Calculated properties

Compound & Symmetry & Theory & D(EF) [per eV per atom] \\
\hline
monoclinic Y8NiGa2 & C2/m, no. 12 & DFT (r2SCAN) & 0.74 \\
hexagonal CaRh2Ga & P63/mmc, no. 194 & DFT (r2SCAN) & 0.46 \\
monoclinic La6P5Se & C2/m, no. 12 & r2SCAN+rVV10 & 0.20 \\
monoclinic K3ScZr2S6 & C2/m, no. 12 & DFT (r2SCAN) & 0.41 \\
Ca3Mg9Pd2 & Immm & DFT (r2SCAN) & 0.51 \\
monoclinic Sr2MgSn2 & C2/m, no. 12 & DFT (r2SCAN) & 0.10 \\
tetragonal MgMo4Rh5 & P4/mmm, no. 123 & DFT (r2SCAN) & 0.53 \\
hexagonal CuAl & P-6m2, no. 187 & DFT (r2SCAN) & 0.21 \\
tetragonal Zr5Ge3 & I4/mcm, no. 140 & DFT (r2SCAN) & 0.89 \\
monoclinic Rh5Zn & C2/m, no. 12 & DFT (r2SCAN) & 1.22 \\
tetragonal La2CoAgIn & P4/mmm, no. 123 & DFT (r2SCAN) & 0.82 \\
trigonal Sc3Au4Zn2Ga2 & P-3m1, no. 164 & DFT (r2SCAN) & 0.43 \\
Hf2TaNb5 & I4/mmm & DFT (r2SCAN) & 1.42 \\
Y4Ni3In16 & P4/mmm & DFT (r2SCAN) & 0.36 \\
NbVSe5 & P21/m & r2SCAN+rVV10 & 0.32 \\
tetragonal Ni5Pt2Cu & I4/mmm, no. 139 & DFT (r2SCAN) & 1.13 \\